Computed values

formula & symmetry & system & functional & τ_4ph⁻¹/τ_tot⁻¹ of heat-carrying modes (300 K, BTE, PBEsol) [%] & Λ50 (PBEsol phonon BTE, 300 K) [nm] \\
\hline
Gd₃SbO₃ & C2/m & temperature: 300 & GGA-PBEsol & 8.9 & 27.1 \\
Bi₂Mg₂Yb & P3̄m1 & temperature: 300 & GGA-PBEsol & 20.4 & 17.8 \\